Q: What does PBE0 give for cubic AuHfIn [F-43m]?
A: The computed band gap E_g is 1.24 eV.

Q: What does DFT-LDA give for orthorhombic AsCoTe [Pmn21]?
A: The cell volume per atom is 17.7 Å3/atom.